Calculated properties

With r2SCAN, we obtain for cubic strontium hafnate a min. optical phonon freq. at Γ (imag. as negative) of 33.74 cm⁻¹.
With MACE-MPA-0 (machine-learned potential), we obtain for a sheet of NbSe2 (+3.6% biaxial strain in its plane) a min. optical phonon freq. at Γ (imag. as negative) of 107.3 cm⁻¹.
With revPBE+D3(BJ), we obtain for hcp La (P63/mmc) (-1.6% biaxial strain in the (0001) plane) a min. optical phonon freq. at Γ (imag. as negative) of 13.91 cm⁻¹.
With LDA, we obtain for GeSi3 (R3m) (+2% biaxial strain in the (0001) plane, other dimensions held) a min. optical phonon freq. at Γ (imag. as negative) of 96.87 cm⁻¹.
With PBE, we obtain for As4 Ba1 Mg4 Sr1 (P$\bar{3}$m1) a min. optical phonon freq. at Γ (imag. as negative) of 56.46 cm⁻¹.
Calculations on Cd1 Ga1 Li1 Pt1 (F$\bar{4}$3m) with PBEsol yield a min. optical phonon freq. at Γ (imag. as negative) of 125.5 cm⁻¹.
Calculations on RbPbI2Br (P4/mmm) with PET-OMAD-S (machine-learned potential) yield a min. optical phonon freq. at Γ (imag. as negative) of -30.90 cm⁻¹.
Calculations on O2 Sn1 Zn1 (P2$_1$/m) with LDA yield a min. optical phonon freq. at Γ (imag. as negative) of 67.53 cm⁻¹.
With SevenNet-0+D3(BJ) (machine-learned potential), we obtain for InAlAsSb (Pmm2) (+0.75% biaxial strain in the (100) plane) a min. optical phonon freq. at Γ (imag. as negative) of 68.40 cm⁻¹.
With PBEsol, we obtain for B2 N1 P1 (P$\bar{4}$m2) a min. optical phonon freq. at Γ (imag. as negative) of 399.8 cm⁻¹.
Calculations on C1 N1 Ta1 V1 (Pmm2) with MACE-MPA-0 (machine-learned potential) yield a min. optical phonon freq. at Γ (imag. as negative) of 68.83 cm⁻¹.
Calculations on wurtzite gallium phosphide (P6$_3$mc) ((10$\bar{1}$0) in-plane biaxial strain of -2%) with PBEsol yield a min. optical phonon freq. at Γ (imag. as negative) of 68.39 cm⁻¹.